According to LDA, the (110) face of nickel arsenide Ni₅As (C2/m, #12) (8.1 Å thick) (remark: doubtful: it includes the strain energy of another functional's geometry) has a surface energy of 2.1 J/m^2.
According to HISS, the (101) face of Pd₂Cu intermetallic (I4/mmm, #139) (13.2 Å thick) has an electron work function of 4.9 eV.
At the PBEsol level, the (100) face of MoIr₂Co intermetallic (I4/mmm, #139) (3.8 Å thick) (remark: doubtful) shows a DOS spin polarization near E_F of -7.49 %.
At the HISS level, Mg substituting for vanadium (Mg_V) in VSe (vanadium monoselenide) (Cmcm, #63) (sublattice concentration 1/16) shows a calculated widest gap in the density of states around E_F of 3.653 eV, a calculated energy gap between occupied and unoccupied states of 3.653 eV, a total spin moment m_s of the cell of 3 μB and a highest spin magnetic moment among all atomic sites of 2.696 μB.